{"compound": "Na₂Mn(CO₃)(PO₄)", "space_group": "P2₁/m, monoclinic", "method": "r²SCAN+U", "Nv at 300 K [per cm³]": 3.6e+20, "energy offset ΔE to the next same-spin valence band [eV]": 0.00, "energy separation between the spin-up and spin-down valence-band maxima [eV]": 0.98}
{"compound": "Li₂Y₂PaS₆", "space_group": "C2/m, monoclinic", "method": "r2SCAN", "Nv at 300 K [per cm³]": 9.7e+20, "energy offset ΔE to the next same-spin valence band [eV]": 2.15, "energy separation between the spin-up and spin-down valence-band maxima [eV]": 2.13}
{"compound": "Sr₂CrWO₆", "space_group": "P2₁/c, monoclinic", "method": "r²SCAN+U", "Nv at 300 K [per cm³]": 1.5e+20, "energy offset ΔE to the next same-spin valence band [eV]": 0.00, "energy separation between the spin-up and spin-down valence-band maxima [eV]": 1.24}
{"compound": "VSbSe₃", "space_group": "Pnma, orthorhombic", "method": "r²SCAN+rVV10", "Nv at 300 K [per cm³]": 1.2e+19, "energy offset ΔE to the next same-spin valence band [eV]": 0.09, "energy separation between the spin-up and spin-down valence-band maxima [eV]": 0.39}
{"compound": "TlV5Se8", "space_group": "Cm", "method": "r2SCAN", "Nv at 300 K [per cm³]": 1.1e+20, "energy offset ΔE to the next same-spin valence band [eV]": 0.13, "energy separation between the spin-up and spin-down valence-band maxima [eV]": 0.49}
{"compound": "K3AcNp2Te6", "space_group": "C2/m", "method": "r²SCAN+rVV10", "Nv at 300 K [per cm³]": 1.3e+19, "energy offset ΔE to the next same-spin valence band [eV]": 0.11, "energy separation between the spin-up and spin-down valence-band maxima [eV]": 0.92}
{"compound": "BaMoF7", "space_group": "P21/m", "method": "r²SCAN+U", "Nv at 300 K [per cm³]": 1.1e+21, "energy offset ΔE to the next same-spin valence band [eV]": 0.00, "energy separation between the spin-up and spin-down valence-band maxima [eV]": 2.28}
{"compound": "Rb2MoBr6", "space_group": "Fm-3m", "method": "r²SCAN+U+rVV10", "Nv at 300 K [per cm³]": 1.3e+20, "energy offset ΔE to the next same-spin valence band [eV]": 0.07, "energy separation between the spin-up and spin-down valence-band maxima [eV]": 0.10}
{"compound": "Cu17Mg7O24", "space_group": "Pmm2", "method": "r2SCAN", "Nv at 300 K [per cm³]": 3.6e+19, "energy offset ΔE to the next same-spin valence band [eV]": 0.33, "energy separation between the spin-up and spin-down valence-band maxima [eV]": 0.41}
{"compound": "Mn₂VO₆", "space_group": "P4₂/mnm, tetragonal", "method": "r²SCAN+U", "Nv at 300 K [per cm³]": 8.2e+20, "energy offset ΔE to the next same-spin valence band [eV]": 0.00, "energy separation between the spin-up and spin-down valence-band maxima [eV]": 0.58}
{"compound": "K₃GdAs₂S₈", "space_group": "C2/c, monoclinic", "method": "r²SCAN+rVV10", "Nv at 300 K [per cm³]": 3.6e+19, "energy offset ΔE to the next same-spin valence band [eV]": 0.13, "energy separation between the spin-up and spin-down valence-band maxima [eV]": 0.02}
{"compound": "Tl₂SrNpF₈", "space_group": "Pmmm, orthorhombic", "method": "r2SCAN", "Nv at 300 K [per cm³]": 2.3e+20, "energy offset ΔE to the next same-spin valence band [eV]": 0.12, "energy separation between the spin-up and spin-down valence-band maxima [eV]": 0.97}